Simulation summary

r²SCAN predicts that HgMgS2 (space group P-4m2) has a volume per atom of 24.3 A^3/atom.
r²SCAN predicts that Rh3Pt (space group Pmm2) has an electron-phonon mass enhancement parameter λ of 0.732 and an electron mean free path (EMFP) at 300 K of 2.886 nm.
r²SCAN gives L12 FePd3 (space group Pm-3m) (at 5 GPa) (remark: without LO-TO splitting) a highest-frequency Γ mode without LO–TO splitting of 232 cm⁻¹.
SOGGA gives HfMo5Ga2 (space group P-4m2) (on the lattice of HfCr5Ga2) a calculated electronic band gap of 0.00 eV.
r²SCAN gives V2YLaO8 (space group I-4m2) (at 6 GPa) a relative volume variation of -4.248 %.
TPSS gives HfZrTi2As2 (space group I4mm) (at 2.5 GPa) a calculated electronic band gap of 0.00 eV.
GGA-PBEsol gives Zn2AgBa (space group R3m) a Debye temperature from elastic constants of 178.8 K.
PET-OMat-S (machine-learned potential) gives Pd2AgGa (space group I4/mmm) (remark: without LO-TO splitting) a highest-frequency Γ mode without LO–TO splitting of 197 cm⁻¹.
MACE-MPA-0 (machine-learned potential) gives CuGdOSe (space group P4/nmm) (+1.5% [100] uniaxial strain) a strain energy per atom of 1.488 meV atom⁻¹ and a uniaxial tensile stress (negative in compression) of 1.842 GPa.
GGA-PBEsol gives Au2PtBa3As3 (space group R32) a speed of sound (longitudinal, polycrystalline) of 3.513 km s⁻¹, a transverse elastic wave velocity in the polycrystal of 1.925 km s⁻¹ and a Debye temperature from elastic constants of 215.2 K.
optB88-vdW predicts that InScLiCa (space group F-43m) (remark: without LO-TO splitting) has a highest-frequency Γ mode without LO–TO splitting of 267 cm⁻¹.
PET-OMAD-S (machine-learned potential) gives chalcopyrite CdSnP2 (space group I-42d) (remark: without LO-TO splitting) a highest-frequency Γ mode without LO–TO splitting of 339 cm⁻¹.